Computed values

Calculations on electrons in Ba4BiSbO (I4mm) with HSE06+SOC yield a Seebeck coefficient S at T = 600 K and doping concentration 1e+18 cm⁻³ of -420 μV/K, a Seebeck coefficient S at T = 600 K and doping concentration 1e+19 cm⁻³ of -231 μV/K and a Seebeck coefficient S at T = 600 K and doping concentration 1e+20 cm⁻³ of -94 μV/K.
Calculations on hole carriers in BiCaCuS3 (P2_1/m) with HSE06+SOC yield a Seebeck coefficient S at T = 600 K and doping concentration 1e+18 cm⁻³ of 674 μV/K, a Seebeck coefficient S at T = 600 K and doping concentration 1e+19 cm⁻³ of 475 μV/K, a Seebeck coefficient S at T = 600 K and doping concentration 1e+20 cm⁻³ of 274 μV/K and a Seebeck coefficient S at T = 600 K and doping concentration 1e+21 cm⁻³ of 62 μV/K.
Calculations on conduction electrons in C6H3KN2O4 (Cc) with HSE06+SOC yield a Seebeck coefficient S at T = 600 K and doping concentration 1e+18 cm⁻³ of -704 μV/K, a Seebeck coefficient S at T = 600 K and doping concentration 1e+19 cm⁻³ of -506 μV/K, a Seebeck coefficient S at T = 600 K and doping concentration 1e+20 cm⁻³ of -309 μV/K and a Seebeck coefficient S at T = 600 K and doping concentration 1e+21 cm⁻³ of -123 μV/K.
With r2SCAN+SOC, we obtain for hole carriers in B2BaSe6 (Cmce) a Seebeck coefficient S at T = 600 K and doping concentration 1e+18 cm⁻³ of 581 μV/K, a Seebeck coefficient S at T = 600 K and doping concentration 1e+19 cm⁻³ of 384 μV/K, a Seebeck coefficient S at T = 600 K and doping concentration 1e+20 cm⁻³ of 204 μV/K and a Seebeck coefficient S at T = 600 K and doping concentration 1e+21 cm⁻³ of 76 μV/K.
With HSE06+SOC, we obtain for electrons in Ag2B2Se3S (C2) a Seebeck coefficient S at T = 600 K and doping concentration 1e+18 cm⁻³ of -441 μV/K, a Seebeck coefficient S at T = 600 K and doping concentration 1e+19 cm⁻³ of -249 μV/K and a Seebeck coefficient S at T = 600 K and doping concentration 1e+20 cm⁻³ of -97 μV/K.
With HSE06+SOC, we obtain for hole carriers in BaS3Te (Pnma) a Seebeck coefficient S at T = 600 K and doping concentration 1e+18 cm⁻³ of 706 μV/K, a Seebeck coefficient S at T = 600 K and doping concentration 1e+19 cm⁻³ of 508 μV/K, a Seebeck coefficient S at T = 600 K and doping concentration 1e+20 cm⁻³ of 312 μV/K and a Seebeck coefficient S at T = 600 K and doping concentration 1e+21 cm⁻³ of 131 μV/K.
With HSE06+SOC, we obtain for electrons in LiNbO3-type ZnTiO3 (R3c) a Seebeck coefficient S at T = 600 K and doping concentration 1e+18 cm⁻³ of -860 μV/K, a Seebeck coefficient S at T = 600 K and doping concentration 1e+19 cm⁻³ of -662 μV/K, a Seebeck coefficient S at T = 600 K and doping concentration 1e+20 cm⁻³ of -464 μV/K and a Seebeck coefficient S at T = 600 K and doping concentration 1e+21 cm⁻³ of -267 μV/K.
Calculations on hole carriers in ErO4V (I4_1/amd) with HSE06 yield a Seebeck coefficient S at T = 600 K and doping concentration 1e+18 cm⁻³ of 814 μV/K, a Seebeck coefficient S at T = 600 K and doping concentration 1e+19 cm⁻³ of 615 μV/K, a Seebeck coefficient S at T = 600 K and doping concentration 1e+20 cm⁻³ of 418 μV/K and a Seebeck coefficient S at T = 600 K and doping concentration 1e+21 cm⁻³ of 231 μV/K.
Calculations on hole carriers in β-Li2O3Ti (C2/c) with r2SCAN+SOC yield a Seebeck coefficient S at T = 600 K and doping concentration 1e+18 cm⁻³ of 796 μV/K, a Seebeck coefficient S at T = 600 K and doping concentration 1e+19 cm⁻³ of 598 μV/K, a Seebeck coefficient S at T = 600 K and doping concentration 1e+20 cm⁻³ of 401 μV/K and a Seebeck coefficient S at T = 600 K and doping concentration 1e+21 cm⁻³ of 210 μV/K.
With r2SCAN+SOC, we obtain for hole carriers in Na2Mg(SeO4)2·2H2O (P-1) (remark: The holes are so heavy that they may hop rather than move in bands, which the calculation assumes) a Seebeck coefficient S at T = 600 K and doping concentration 1e+18 cm⁻³ of 834 μV/K, a Seebeck coefficient S at T = 600 K and doping concentration 1e+19 cm⁻³ of 635 μV/K, a Seebeck coefficient S at T = 600 K and doping concentration 1e+20 cm⁻³ of 437 μV/K and a Seebeck coefficient S at T = 600 K and doping concentration 1e+21 cm⁻³ of 243 μV/K.
With HSE06+SOC, we obtain for holes in Ag2HgGeTeS3 (Cm) a Seebeck coefficient S at T = 600 K and doping concentration 1e+18 cm⁻³ of 665 μV/K, a Seebeck coefficient S at T = 600 K and doping concentration 1e+19 cm⁻³ of 468 μV/K, a Seebeck coefficient S at T = 600 K and doping concentration 1e+20 cm⁻³ of 273 μV/K and a Seebeck coefficient S at T = 600 K and doping concentration 1e+21 cm⁻³ of 94 μV/K.
Calculations on hole carriers in Ga2O6Sr3 (I4/mmm) with HSE06+SOC yield a Seebeck coefficient S at T = 600 K and doping concentration 1e+18 cm⁻³ of 658 μV/K, a Seebeck coefficient S at T = 600 K and doping concentration 1e+19 cm⁻³ of 460 μV/K, a Seebeck coefficient S at T = 600 K and doping concentration 1e+20 cm⁻³ of 269 μV/K and a Seebeck coefficient S at T = 600 K and doping concentration 1e+21 cm⁻³ of 125 μV/K.